First-principles data

In experiments on undoped MnSe (NaCl type, Fm-3m), the band gap is 2.5 eV. When Mn-site Sb in MnSe (space group No. 166) (site fraction 1/14) is calculated with vdW-DF (remark: doubtful: the moment doesn't fit the electron count, so bands are partly filled on this k-mesh), the theoretical widest gap in the density of states around EF is 0.625 eV and the theoretical E_LUMO − E_HOMO is 0.000 eV.
When orthorhombic InS (010) (5.3-Å-thick slab) is calculated with DFT-PBEsol, the mean NN distance is 2.634 angstrom, the film thickness t from the outermost nuclear positions is 2.847 angstrom and the shortest interatomic distance is 2.634 angstrom.
We ran HSE06@PBE on the (110) surface of GeSiO4 (space group C2221) (15.2 Å film) and found that its electron affinity is 3.64 eV.
We ran DFT (LDA) on Ga₃NAs₂ (112̄0) (space group No. 156) (3.7-Å-thick slab) and found that its mean NN distance is 2.110 angstrom, its film thickness t from the outermost nuclear positions is 2.780 angstrom and its shortest interatomic distance is 1.853 angstrom.
We ran PET-MAD-S 1.6 (machine-learned potential) on HfTiC₂ (space group No. 123) and found that its isotropic shear modulus μ (Hill approximation) is 176.5 GPa, its E_Hill is 418.7 GPa, its single-crystal elastic constant C11 is 457.4 GPa, its single-crystal elastic constant C12 is 127.4 GPa, its single-crystal elastic constant C13 is 84.87 GPa and its single-crystal elastic constant C33 is 489.9 GPa.
When a 2D form of Mo₃Se₅Te (space group No. 8) (2-layer-thick film) is calculated with DFT-r2SCAN, the theoretical band-gap energy is 1.15 eV.
We ran PBE+D3(BJ) on a sheet of O1-NiO2 (space group P-3m1) (1 layer) (remark: doubtful) and found that its directionally averaged hole effective mass (harmonic mean) is 4.113 m_e.
We ran DFT (LDA) on neutral antisite S on the Se sublattice (site 2 of 2) in Hf₃ZrS₆Se₂ (space group No. 8) (24-atom simulation cell) and found that its theoretical widest gap in the density of states around EF is 0.451 eV and its theoretical E_LUMO − E_HOMO is 0.451 eV.
We ran DFT-HSE06 on a sheet of Sn2GeSSe5 and found that its theoretical widest gap in the density of states around EF is 1.327 eV and its theoretical E_LUMO − E_HOMO is 1.327 eV.
When Ni₃In₂Sb₂ (space group No. 8) is calculated with DFT-PBE, the shortest interatomic distance is 2.515 angstrom.
We ran DFT-PBE on P-site S (next to 1 Al and 3 Ga) in Ga₂AlP₂Sb (space group No. 156) (site fraction 1/8) and found that its substitution energy E_sub is 0.17 eV.
We ran PBE+SOC on a 2D form of TaW₂S₆ and found that its work function Φ is 5.75 eV.
When the (100) surface of Mo2AsP (space group Pmn21) (5.0 Å film) is calculated with DFT-PBE, the work function Φ is 4.57 eV.
When Mg₃CdH₆F₂ (space group No. 38) is calculated with PBE+D3(BJ), the effective mass of electrons is 0.48 m_e.
When GeSi₂N₄ (space group No. 11) is calculated with HSEsol, the theoretical widest gap in the density of states around EF is 5.083 eV and the theoretical E_LUMO − E_HOMO is 5.083 eV.
We ran DFT-HSE06 on a neutral vacancy on the O sublattice (next to 3 Ga) in ScGa₃O₆ (space group No. 8) (30-atom simulation cell) and found that its theoretical widest gap in the density of states around EF is 3.943 eV and its theoretical E_LUMO − E_HOMO is 3.943 eV.
When a sheet of Sn3TeSSe4 is calculated with DFT-PBEsol (remark: doubtful: the gap is so narrow that the bands may be crossed or inverted), the theoretical band-gap energy is 0.12 eV.
We ran DFT (LDA) on TlGaAlP3 (space group Imm2) and found that its theoretical min. direct gap is 0.619 eV.
When a neutral vacancy on the F sublattice in Ca₃PbF₈ (space group No. 221) (24-atom cell, chemical potentials of the pure elements) is calculated with DFT-PBE, the energy of formation is 5.71 eV.
We ran WC on Li₄Mg₂AuGa (112̄0) (space group No. 160) (4.6-Å-thick slab) (remark: doubtful: it includes the strain energy of another functional's geometry) and found that its E_surf is 0.85 J/m^2.
When W₂MoSi₆ (100) (space group No. 12) (3.9-Å-thick slab) is calculated with DFT-PBEsol, the work function Φ is 4.49 eV.
We ran PBE+D3(BJ) on In-site Al (site 4 of 4) in In₄Se₃S (space group No. 156) (site fraction 1/16) and found that its unit cell dimension a is 3.977 angstrom, its c-axis length is 16.47 angstrom, its mean distance between the dopant and its 4 nearest neighbours is 2.425 angstrom and its volume change per atom is -1.151 %.
When CdSnBr4 (space group C2/m) is calculated with rev-vdW-DF2, the average distance between Br and its 3 nearest neighbours is 2.910 angstrom.
When Cd₄S₃Te (112̄0) (space group No. 166) (9.7-Å-thick slab) is calculated with DFT-r2SCAN, the density of states within about 0.2 eV of the Fermi energy is 0.138 states/eV per atom.
When Ga2TaNbO8 (space group I-42d) is calculated with DFT-PBE (remark: doubtful: it includes the strain energy of another functional's geometry), the enthalpy of mixing ΔH_mix from the I4̄m2 end members GaNbO₄ and GaTaO₄ is 0.541 meV atom⁻¹.
We ran DFT-PBEsol on N-site O in HfZrN (space group No. 31) (site fraction 1/8) and found that its substitution energy E_sub is -1.44 eV.
We ran DFT-PBEsol on a thin (100)-oriented layer of TiSi (thickness of about 13 Å, with substitution of the outermost Si by C) and found that its mean NN distance is 2.288 angstrom, its height difference Δz between the highest and lowest atoms is 11.01 angstrom and its distance from a substituted site to the nearest host atom in the film is 2.051 angstrom.
Experimentally, Cs2O (R-3m) has a formation enthalpy of -346 kJ/mol (anti-CdCl2 type). When anti-CdCl2-type Cs2O (space group R-3m) is calculated with SevenNet-l3i5 (machine-learned potential), the E_f is -0.99 eV/atom.
When the (10-10) surface of CsRbCl2 (space group P-3m1) (8.0 Å film) is calculated with HSE06@PBE, the theoretical band-gap energy is 5.79 eV.
When Zn₃Hg₃S₄Se₂ (space group No. 1) is calculated with DFT-PBE, the E_f is -0.53 eV/atom.
When In2O3 (Ia-3) is measured, the ionisation energy is 8.15 eV. When corundum-type In₂O₃ (0001) (space group No. 167) (7.3-Å-thick slab) is calculated with HSE06@PBE, the ionization potential is 7.88 eV.
We ran PBE+D4 on Cl at a substitutional site in Se (space group No. 152) (with 3.7% chlorine) and found that its theoretical E_LUMO − E_HOMO is 0.000 eV.